Simulation summary

We ran PBEsol on HSE06 geometries on Mg on Hf's site next to Si on Hf's site in HfZrO4 in Pc (polar orthorhombic phase, Hf and Zr in alternate (001) planes, charge -1, spin 1/2, about C1 symmetry, nucleus: Zr with 7 O at 2.10 to 2.22 Å, 2.15 Å from the atom with the most spin) (remark: this charge is never the stable one; the isotropic part is numerically unsure by about 3 MHz; the isotropic part lacks core polarization) and found that its isotropic ⁹¹Zr hyperfine coupling a is 7.26 MHz.